DFT results

Compound	Space group	Case	Functional	Remark	Result
alpha-quartz SiO2	P3221	Sn on Si's site next to interstitial O, charge +2, spin 1, about C1 symmetry	DD-PBE0 on HSE06 geometries	-	net spin on all the O atoms 1.98 electrons; net spin on all the Si atoms 0.02 electrons; net spin on all the Sn atoms 0.00 electrons
wurtzite ZnO	P63mc	Ru on Zn's site, charge +3, spin 1/2, about Cs symmetry	r2SCAN on HSE06 geometries	-	net spin on all the O atoms 0.29 electrons; net spin on all the Ru atoms 0.67 electrons; net spin on all the Zn atoms 0.03 electrons
c-elemental silicon	-	pair made of O in an interstitial position and the vacancy (Oᵢ–V_Si), defect charge +1, electron spin 1/2, point symmetry close to C_2v	DD-PBE0 on HSE06 geometries	-	net spin on all the O atoms 0.06 electrons; net spin on all the Si atoms 0.94 electrons
ZrSiO4	I41/amd	vacancy of Si, charge -1, spin 1/2, about C1 symmetry	r2SCAN on HSE06 geometries	the state is in doubt	net spin on all the O atoms 1.00 electrons; net spin on all the Si atoms 0.00 electrons; net spin on all the Zr atoms 0.00 electrons
tetragonal strontium titanium trioxide	-	titanium–oxygen divacancy (VTi–VO), defect charge -1, electron spin 1/2, O lattice site with 4 O–Sr and 2 O–Ti distances averaging 2.49 Å overall, symmetry approx. C1	DD-PBE0 on HSE06 geometries	this charge is never the stable one; some of the distortion may be the host's own	net spin on all the O atoms 1.05 electrons; net spin on all the Sr atoms -0.01 electrons; net spin on all the Ti atoms -0.04 electrons
cubic yttrium sesquioxide	Ia3̄, #206	Y vacancy (VY), S = 1/2 center of charge 0 and roughly C2 symmetry, on the Y site coordinated by 6 O at 2.28 Å on average	DD-PBE0 on HSE06 geometries	-	net spin on all the O atoms 1.00 electrons; net spin on all the Y atoms 0.00 electrons
anatase TiO2	I41/amd	Sn on Ti's site, charge +1, spin 1/2, about C2v symmetry	hybrid DFT (HSE06)	-	net spin on all the O atoms 1.06 electrons; net spin on all the Sn atoms 0.00 electrons; net spin on all the Ti atoms -0.05 electrons
monoclinic ZrO2	P21/c	vacancy of O next to a vacancy of O, charge +1, spin 1/2, on the O site with 4 Zr at a mean 2.21 Å and the O site with 3 Zr at a mean 2.09 Å, about C1 symmetry	DD-PBE0 on HSE06 geometries	-	net spin on all the O atoms 0.32 electrons; net spin on all the Zr atoms 0.68 electrons
rutile tin(IV) oxide	-	O vacancy (VO), defect charge +1, electron spin 1/2, point symmetry close to C_2v	hybrid DFT (HSE06)	-	net spin on all the O atoms 0.48 electrons; net spin on all the Sn atoms 0.52 electrons